First-principles data

Task: estimate the PBEsol result for cubic HfO2 (space group Fm-3m) (at 12 GPa).
Answer: computed band gap 3.89 eV
When HfO2 (monoclinic, P21/c) at ambient pressure is measured, the band gap is 5.7 eV.

Q: What does r2SCAN give for Mg2PbSeTe2 (space group Imm2) (+2% uniaxial strain along [010], other dimensions held)?
A: The mean distance to the nearest neighbour is 2.777 Å, the shortest distance from Te to its first shell of neighbours is 2.791 Å and the longest distance from Te to its first shell of neighbours is 3.134 Å.